Simulation summary

PET-OMAD-S (machine-learned potential) gives SrScIn (space group P4/nmm) an elastic tensor component C44 of 15.73 GPa, a VRH Poisson's ratio of 0.276, a polycrystalline longitudinal sound velocity of 3.605 km/s, a polycrystalline transverse sound velocity of 2.004 km/s and a Debye temperature ΘD from the average sound velocity of 211.5 K.
SevenNet-l3i5+D3(BJ) (machine-learned potential) predicts that AcCuSO6 (space group P312) has an elastic tensor component C44 of 55.32 GPa, a VRH Poisson's ratio of 0.361, a polycrystalline longitudinal sound velocity of 5.474 km/s, a polycrystalline transverse sound velocity of 2.551 km/s and a Debye temperature ΘD from the average sound velocity of 375.1 K.
SevenNet-0 (machine-learned potential) gives NiPtAs2 (space group P-3m1) an elastic tensor component C44 of 10.96 GPa, a VRH Poisson's ratio of 0.448, a polycrystalline longitudinal sound velocity of 3.948 km/s, a polycrystalline transverse sound velocity of 1.208 km/s and a Debye temperature ΘD from the average sound velocity of 161.8 K.
MACE-MPA-0 (machine-learned potential) gives Ba1 I6 La1 Na1 (space group P3) an elastic tensor component C44 of 14.86 GPa, a VRH Poisson's ratio of 0.300, a polycrystalline longitudinal sound velocity of 2.619 km/s, a polycrystalline transverse sound velocity of 1.399 km/s and a Debye temperature ΘD from the average sound velocity of 137.2 K.